Calculated properties

Crystal & System & Theory & Remark & Result \\
\hline
α-cristobalite SiO$_{2}$(101) with a single-silanol density of 4.9 nm⁻² & reaction O-SnCl3* + NH3 → O-SnCl2(NH2)* + HCl (co-reactant's ligand exchange; following O-H* + SnCl4 → O-SnCl3* + HCl; the grafted Sn is bonded to one O of the surface), 1.63 nm² cell & transition-state theory on HSE06-D3(BJ)//r2SCAN+rVV10 & r2SCAN+rVV10 missed its lab check on barriers; a lower path may exist; the products lie above the transition state & log10 reaction rate (s⁻¹ per free site, from the gas, 1 Torr, 400 °C) 1.8; log10 of the first-order rate constant in s⁻¹ for barrier crossing from the adsorbed state at 100 °C -4.6; log10 of the first-order rate constant in s⁻¹ for barrier crossing from the adsorbed state at 200 °C -1.1; log10 of the first-order rate constant in s⁻¹ for barrier crossing from the adsorbed state at 300 °C 1.1; log10 of the first-order rate constant in s⁻¹ for barrier crossing from the adsorbed state at 400 °C 2.7 \\
Si(111)-(2×2) in the adatom/rest-atom reconstruction, adsorbate-free & etch step SF4(g) → F (on 1 Si) + SF3 (on 1 Si) (SF4 breaking its S-F bond), 1.54 nm² cell & transition-state theory on rev-vdW-DF2//r2SCAN+rVV10 & not checked against measurements & log10 of the rate per empty site in s⁻¹ for gas-phase reactant at 1 Torr crossing the barrier at 600 °C 4.0; log10 of the first-order rate constant in s⁻¹ for reaction of the adsorbed reactant at 25 °C 10.5; log10 of the first-order rate constant in s⁻¹ for reaction of the adsorbed reactant at 250 °C 11.2; log10 of the first-order rate constant in s⁻¹ for reaction of the adsorbed reactant at 600 °C 11.6 \\
Cl-covered Ge(001)-2×1 & reaction SiH2Cl2(g) + Cl* → H* + SiHCl3(g) (exchange with a surface group; the two bonds swap partners) at a surface Ge atom, 2.56 nm² cell & transition-state theory on ωB97M-V//r2SCAN+rVV10 with a CCSD(T) cluster correction & not checked against measurements & base-10 logarithm of the per-site rate (s⁻¹, per free site) of barrier crossing from the gas at 1 Torr and 300 °C -9.9; base-10 logarithm of the per-site rate (s⁻¹, per free site) of barrier crossing from the gas at 1 Torr and 400 °C -8.2; base-10 logarithm of the per-site rate (s⁻¹, per free site) of barrier crossing from the gas at 1 Torr and 500 °C -7.0; log₁₀ of the first-order rate constant for reaction from the adsorbed state, in s⁻¹, at 300 °C -0.8; log₁₀ of the first-order rate constant for reaction from the adsorbed state, in s⁻¹, at 400 °C 1.1; log₁₀ of the first-order rate constant for reaction from the adsorbed state, in s⁻¹, at 500 °C 2.5 \\
diamond(001)-2×1, otherwise covered with H & reaction H(g) + SiH2Cl* → SiH2* + HCl(g) (abstraction by a radical) at a surface C atom, a neighbouring C bears H, 1.01 nm² cell & transition-state theory on RPBE//r2SCAN+rVV10 & r2SCAN+rVV10 missed its lab check on barriers & base-10 logarithm of the per-site rate (s⁻¹, per free site) of barrier crossing from the gas at 1 Torr and 700 °C 3.2; base-10 logarithm of the per-site rate (s⁻¹, per free site) of barrier crossing from the gas at 1 Torr and 900 °C 3.6; base-10 logarithm of the per-site rate (s⁻¹, per free site) of barrier crossing from the gas at 1 Torr and 1100 °C 3.9 \\
Ta-terminated θ-TaN(0001) surface, free of adsorbates & etch step SF6(g) → 3 F (each on 1 Ta) + SF3 (near the surface, with no covalent bond to it), where the SF3 is held as a cation (SF6 breaking its S-F bond), 0.89 nm² cell & transition-state theory on r2SCAN+rVV10 & not checked against measurements; its electronic state is in doubt; the surface is metastable, as it has a lower form & log10 of the rate per empty site in s⁻¹ for gas-phase reactant at 1 Torr crossing the barrier at 250 °C 4.4; log10 of the rate per empty site in s⁻¹ for gas-phase reactant at 1 Torr crossing the barrier at 600 °C 4.3 \\
β-Si$_{3}$N$_{4}$(0001) (NH$_{2}$: 6.0 nm⁻², NH: 6.0 nm⁻²) & etch step (*N)SiF3 + FNO(g) → *N(NO) + SiF4(g) (FNO breaking the last Si-N back bond; once the site has reacted with 2 HF), 1.50 nm² cell & transition-state theory on RPBE//r2SCAN+rVV10 & r2SCAN+rVV10 missed its lab check on barriers; a lower path may exist & log10 reaction rate (s⁻¹ per free site, from gas, 1 Torr, 25 °C) -15.1; log10 reaction rate (s⁻¹ per free site, from gas, 1 Torr, 250 °C) -8.4; log10 reaction rate (s⁻¹ per free site, from gas, 1 Torr, 600 °C) -4.6 \\
hydroxylated monoclinic ZrO2(-111), with 4.5 bridging OH per nm² & reaction O-AlMe(OiPr)* + H2O → O-Al(OH)(OiPr)* + CH4 (co-reactant's ligand exchange; following O-H* + AlMe2(OiPr) → O-AlMe(OiPr)* + CH4; the grafted Al is bonded to two O of the surface), 1.33 nm² cell & transition-state theory on rev-vdW-DF2//r2SCAN+rVV10 & r2SCAN+rVV10 missed its lab check on barriers; a higher saddle may lie on the way; the barrier may be largely the molecule's release from another site & log10 reaction rate (s⁻¹ per free site, from the gas, 1 Torr, 300 °C) 0.0; log10 reaction rate (s⁻¹ per free site, from the gas, 1 Torr, 400 °C) 0.2; log10 of the first-order rate constant in s⁻¹ for barrier crossing from the adsorbed state at 100 °C -3.7; log10 of the first-order rate constant in s⁻¹ for barrier crossing from the adsorbed state at 200 °C -0.3; log10 of the first-order rate constant in s⁻¹ for barrier crossing from the adsorbed state at 300 °C 2.0; log10 of the first-order rate constant in s⁻¹ for barrier crossing from the adsorbed state at 400 °C 3.5 \\
hydroxylated α-Al$_{2}$O$_{3}$(0001) (15.3 bridging OH nm⁻²) & reaction O-H* + SiMeCl3 → O-SiMeCl2* + HCl (first ligand exchange), 1.37 nm² cell & transition-state theory on HSE06-D3(BJ)//r2SCAN+rVV10 & r2SCAN+rVV10 missed its lab check on barriers & log10 reaction rate (s⁻¹ per free site, from the gas, 1 Torr, 100 °C) -5.1; log10 reaction rate (s⁻¹ per free site, from the gas, 1 Torr, 200 °C) -3.9; log10 reaction rate (s⁻¹ per free site, from the gas, 1 Torr, 300 °C) -3.1; log10 reaction rate (s⁻¹ per free site, from the gas, 1 Torr, 400 °C) -2.5; log10 of the first-order rate constant in s⁻¹ for barrier crossing from the adsorbed state at 100 °C -1.2; log10 of the first-order rate constant in s⁻¹ for barrier crossing from the adsorbed state at 200 °C 1.7 \\
amorphous Ta2O5 with 4.7 OH per nm² & reaction O-AlMe(OiPr)* + H2O → O-Al(OH)(OiPr)* + CH4 (co-reactant's ligand exchange; following O-H* + AlMe2(OiPr) → O-AlMe(OiPr)* + CH4; the grafted Al is bonded to one O and one OH of the surface), 1.27 nm² cell & transition-state theory on RPBE//r2SCAN+rVV10 & r2SCAN+rVV10 missed its lab check on barriers; one patch of a glass that a learned potential made & base-10 logarithm of the per-site rate (s⁻¹, per free site) of barrier crossing from the gas at 1 Torr and 100 °C -5.3; base-10 logarithm of the per-site rate (s⁻¹, per free site) of barrier crossing from the gas at 1 Torr and 200 °C -3.8; base-10 logarithm of the per-site rate (s⁻¹, per free site) of barrier crossing from the gas at 1 Torr and 300 °C -2.8; base-10 logarithm of the per-site rate (s⁻¹, per free site) of barrier crossing from the gas at 1 Torr and 400 °C -2.0; log₁₀ of the first-order rate constant for reaction from the adsorbed state, in s⁻¹, at 100 °C 2.5; log₁₀ of the first-order rate constant for reaction from the adsorbed state, in s⁻¹, at 200 °C 4.7 \\
otherwise clean GaAs(001) surface in its c(4×4)α reconstruction & reaction AsH3(g) + Cl* → AsH2* + HCl(g) (exchange with a surface group; the molecule's H atom bonds to the surface group's Cl atom, and the rest of the molecule stays on the surface) at a surface Ga atom, a neighbouring As bears H, the dimer is the middle one of its block, 1.28 nm² cell & transition-state theory on rev-vdW-DF2//r2SCAN+rVV10 & not checked against measurements; a lower path may exist; the barrier may be largely the molecule's release from another site & base-10 logarithm of the per-site rate (s⁻¹, per free site) of barrier crossing from the gas at 1 Torr and 400 °C -3.3; base-10 logarithm of the per-site rate (s⁻¹, per free site) of barrier crossing from the gas at 1 Torr and 550 °C -2.0; base-10 logarithm of the per-site rate (s⁻¹, per free site) of barrier crossing from the gas at 1 Torr and 700 °C -1.2; log₁₀ of the first-order rate constant for reaction from the adsorbed state, in s⁻¹, at 400 °C 3.4; log₁₀ of the first-order rate constant for reaction from the adsorbed state, in s⁻¹, at 550 °C 5.1; log₁₀ of the first-order rate constant for reaction from the adsorbed state, in s⁻¹, at 700 °C 6.4 \\
LiF(100) & ligand transfer F* + SiH2Cl2 → Cl* + SiH2FCl, which hands Cl to a top Li atom (originally bonded to 5 F), 1.18 nm² cell & transition-state theory on rev-vdW-DF2//r2SCAN+rVV10 & r2SCAN+rVV10 missed its lab check on barriers; a higher saddle may lie on the way; a lower path may exist; the saddle may be that of another motion & log10 of the rate per empty site in s⁻¹ for gas-phase reactant at 1 Torr crossing the barrier at 150 °C -9.2; log10 of the rate per empty site in s⁻¹ for gas-phase reactant at 1 Torr crossing the barrier at 250 °C -7.2; log10 of the rate per empty site in s⁻¹ for gas-phase reactant at 1 Torr crossing the barrier at 350 °C -5.8; log10 of the first-order rate constant in s⁻¹ for reaction of the adsorbed reactant at 150 °C -0.4; log10 of the first-order rate constant in s⁻¹ for reaction of the adsorbed reactant at 250 °C 2.0; log10 of the first-order rate constant in s⁻¹ for reaction of the adsorbed reactant at 350 °C 3.6 \\
(2×1) Si$_{0.5}$Ge$_{0.5}$(100) with one fluorine atom chemisorbed on each atom of the surface dimers & etch step (*Ge)(*Si)(*SiF)GeF + HF(g) → (*Ge)(*SiF)GeF2 + *SiH (HF breaking the Ge-Si back bond), at the Ge that starts bonded to F at 1.75, Si at 2.40, Si at 2.47 and Ge at 2.44 Å, whose 2.40 Å bond breaks, 1.22 nm² cell & transition-state theory on rev-vdW-DF2//r2SCAN+rVV10 & r2SCAN+rVV10 missed its lab check on barriers; one random arrangement of the alloy & log10 reaction rate (s⁻¹ per free site, from gas, 1 Torr, 25 °C) -16.7; log10 reaction rate (s⁻¹ per free site, from gas, 1 Torr, 250 °C) -8.4; log10 reaction rate (s⁻¹ per free site, from gas, 1 Torr, 600 °C) -3.8; base-10 logarithm of the first-order rate constant in s⁻¹ for reaction of the adsorbed reactant at 25 °C -14.9; base-10 logarithm of the first-order rate constant in s⁻¹ for reaction of the adsorbed reactant at 250 °C -3.1; base-10 logarithm of the first-order rate constant in s⁻¹ for reaction of the adsorbed reactant at 600 °C 3.2 \\
amorphous Si$_{2}$N$_{2}$O terminated with 1.7 NH$_{2}$, 3.4 OH and 3.4 NH groups per nm² & etch step (*N)(*O)2Si(NH2) + HF(g) → (*N)(*O)2SiF + NH3(g) (HF replacing NH2, with a neighbouring group of the surface as the proton's relay), at the Si that starts bonded to O at 1.63, O at 1.64, N at 1.71 and N at 1.72 Å, whose 1.71 Å bond breaks, 1.18 nm² cell & transition-state theory on HSE06-D3(BJ)//r2SCAN+rVV10 & r2SCAN+rVV10 missed its lab check on barriers; its edge-sharing tetrahedra may be unusually reactive; one patch of a glass that a learned potential made; one site of one small amorphous model; the surface is metastable, as it has a lower form & log10 reaction rate (s⁻¹ per free site, from gas, 1 Torr, 250 °C) 1.1; log10 reaction rate (s⁻¹ per free site, from gas, 1 Torr, 600 °C) 0.9; base-10 logarithm of the first-order rate constant in s⁻¹ for reaction of the adsorbed reactant at 25 °C -2.6; base-10 logarithm of the first-order rate constant in s⁻¹ for reaction of the adsorbed reactant at 250 °C 3.4; base-10 logarithm of the first-order rate constant in s⁻¹ for reaction of the adsorbed reactant at 600 °C 6.6 \\
clean (111) surface of Al & reaction N2H4 → NHNH2* + H* (dissociative adsorption), 1.10 nm² cell & transition-state theory on RPBE//r2SCAN+rVV10 & r2SCAN+rVV10 missed its lab check on barriers & base-10 logarithm of the per-site rate (s⁻¹, per free site) of barrier crossing from the gas at 1 Torr and 100 °C -7.4; base-10 logarithm of the per-site rate (s⁻¹, per free site) of barrier crossing from the gas at 1 Torr and 200 °C -5.6; base-10 logarithm of the per-site rate (s⁻¹, per free site) of barrier crossing from the gas at 1 Torr and 300 °C -4.4; base-10 logarithm of the per-site rate (s⁻¹, per free site) of barrier crossing from the gas at 1 Torr and 400 °C -3.5; log₁₀ of the first-order rate constant for reaction from the adsorbed state, in s⁻¹, at 100 °C -0.8; log₁₀ of the first-order rate constant for reaction from the adsorbed state, in s⁻¹, at 200 °C 1.9 \\
fluorinated wurtzite ZnO(10-10), with 11.9 F per nm² & ligand transfer F* + CH3COCl → Cl* + CH3COF, which hands Cl to a top Zn atom (originally bonded to 4 F and 1 O), 1.34 nm² cell & transition-state theory on HSE06-D3(BJ)//r2SCAN+rVV10 & r2SCAN+rVV10 missed its lab check on barriers; a higher saddle may lie on the way; the barrier may be largely the molecule's release from another site; the surface is metastable, as it has a lower form & log10 of the rate per empty site in s⁻¹ for gas-phase reactant at 1 Torr crossing the barrier at 150 °C 2.5; log10 of the rate per empty site in s⁻¹ for gas-phase reactant at 1 Torr crossing the barrier at 250 °C 2.2; log10 of the rate per empty site in s⁻¹ for gas-phase reactant at 1 Torr crossing the barrier at 350 °C 2.0 \\
4H-SiC(0001), with one OH on each top Si atom & reaction O-H* + TiCl4 → O-TiCl3* + HCl (first ligand exchange), 0.98 nm² cell & transition-state theory on r2SCAN+rVV10 & this method missed its lab check on barriers; a higher saddle may lie on the way; on the hexagonally stacked one of this polytype's two terraces & log10 reaction rate (s⁻¹ per free site, from the gas, 1 Torr, 100 °C) -4.7; log10 reaction rate (s⁻¹ per free site, from the gas, 1 Torr, 200 °C) -3.8; log10 reaction rate (s⁻¹ per free site, from the gas, 1 Torr, 300 °C) -3.2; log10 reaction rate (s⁻¹ per free site, from the gas, 1 Torr, 400 °C) -2.7; log10 of the first-order rate constant in s⁻¹ for barrier crossing from the adsorbed state at 100 °C 1.5; log10 of the first-order rate constant in s⁻¹ for barrier crossing from the adsorbed state at 200 °C 3.4 \\
hydroxylated anatase TiO$_{2}$(001) (4.7 terminal OH nm⁻²) & reaction O-H* + TiBr4 → O-TiBr3* + HBr (first ligand exchange), 1.28 nm² cell & transition-state theory on rev-vdW-DF2//r2SCAN+rVV10 & r2SCAN+rVV10 missed its lab check on barriers; a lower path may exist & base-10 logarithm of the per-site rate (s⁻¹, per free site) of barrier crossing from the gas at 1 Torr and 100 °C -1.5; base-10 logarithm of the per-site rate (s⁻¹, per free site) of barrier crossing from the gas at 1 Torr and 200 °C -1.1; base-10 logarithm of the per-site rate (s⁻¹, per free site) of barrier crossing from the gas at 1 Torr and 300 °C -0.8; base-10 logarithm of the per-site rate (s⁻¹, per free site) of barrier crossing from the gas at 1 Torr and 400 °C -0.6 \\
OH-terminated amorphous InGaZnO$_{4}$ (6.9 OH/nm²) & reaction O-HfCl3* + H2O → O-HfCl2(OH)* + HCl (co-reactant's ligand exchange; following O-H* + HfCl4 → O-HfCl3* + HCl; the grafted Hf is bonded to one O and one OH of the surface), 1.16 nm² cell & transition-state theory on RPBE//r2SCAN+rVV10 & r2SCAN+rVV10 missed its lab check on barriers; a higher saddle may lie on the way; one patch of a glass that a learned potential made; other bonds change too; the reference surface relaxed to a lower form; the saddle may be that of another motion; this method's largest rise lies between other states & base-10 logarithm of the per-site rate (s⁻¹, per free site) of barrier crossing from the gas at 1 Torr and 300 °C -0.9; base-10 logarithm of the per-site rate (s⁻¹, per free site) of barrier crossing from the gas at 1 Torr and 400 °C -0.2; log₁₀ of the first-order rate constant for reaction from the adsorbed state, in s⁻¹, at 100 °C 1.0; log₁₀ of the first-order rate constant for reaction from the adsorbed state, in s⁻¹, at 200 °C 3.8; log₁₀ of the first-order rate constant for reaction from the adsorbed state, in s⁻¹, at 300 °C 5.6; log₁₀ of the first-order rate constant for reaction from the adsorbed state, in s⁻¹, at 400 °C 6.8 \\